crystal & space group & system & functional & remark & result \\
\hline
TaAs2 & C2/m & +2% biaxial strain in the (001) plane & r²SCAN & - & total energy per atom referenced to zero strain 13.06 meV atom⁻¹; average in-plane normal stress (+ tensile, − compressive) 5.623 GPa \\
InAl5PSb5 & P3m1 & on the lattice of InGa5PSb5 & PET-OMat-S (machine-learned potential) & - & bulk modulus B 49 GPa \\
tetragonal Zr2V4TaMoGe4 & #107 & - & r²SCAN & - & lowest optical-branch frequency at the BZ center (negative for an imaginary mode) 97.48 1/cm \\
VSe & P6$_3$/mmc & (10-10)-plane biaxial strain: +2.4%, cell clamped out of plane & HSE & not the ground state & computed E$_g$ 1.55 eV \\